Calculated properties

According to r2SCAN, NiIr<sub>3</sub>Fe<sub>4</sub> (I4/mmm) (remark: not the ground state) has a magnetization M of 1.58 μB per atom. At the LDA level, VTe<sub>2</sub> (P-3m1) shows a magnetization M of 0.00 μB per atom. According to HSE12, NiPd<sub>2</sub>Fe<sub>8</sub>Mn (Pmm2) has a magnetization M of 2.47 μB per atom. According to WC, Pt7Co (Fm-3m) (remark: doubtful) has a magnetization M of 0.45 μB per atom. According to LDA+SOC, NbFeBC (P4/nmm) has a magnetization M of 0.34 μB per atom. At the PBEsol level, Co2Cu (I4/mcm) shows a magnetization M of 1.12 μB per atom. At the r²SCAN+rVV10 level, γ-Ni<sub>2</sub>SiO<sub>4</sub> (+1% isotropic strain within the (001) plane) shows a magnetization M of 0.57 μB per atom. At the r²SCAN+rVV10 level, RhFe<sub>4</sub>Ti<sub>5</sub> (P4/mmm) (remark: doubtful) shows a magnetization M of 0.11 μB per atom. At the r2SCAN level, NiPt<sub>2</sub>CoFe<sub>6</sub> (P4mm) (under 5 GPa pressure) shows a magnetization M of 2.10 μB per atom. According to HSE06, ZnCu<sub>2</sub>CrN (P4/mmm) (-4.5% isotropic strain within the (001) plane) has a magnetization M of 0.63 μB per atom. At the HSE06 level, Mg2CrTaN4 (P2/m) shows a magnetization M of 0.00 μB per atom. According to MS-PBEl, Cu<sub>4</sub>Sc<sub>3</sub> (I4/mmm) has a magnetization M of 0.15 μB per atom.